Simulation summary

When the reaction Ta(NtBu)(NMe2)3 → Ta(NtBu)(NMe2)2* + NMe2* (Ta(NtBu)(NMe2)3 = (tert-butylimido)tris(dimethylamido)tantalum) at a full inhibitor layer of aniline (bound by aniline → C6H6N* + ½ H2; 1.9 per nm²), less one molecule per cell, on bare Ru(0001) surface (A = 1.57 nm² per cell) is calculated with r²SCAN+rVV10, the atoms-in-molecules (AIM) charge of the reacting Ru atom at the transition state is -0.09 e, the atoms-in-molecules (AIM) charge of the reacting Ta atom at the transition state is 2.23 e and the atoms-in-molecules (AIM) charge of the reacting N atom at the transition state is -1.11 e.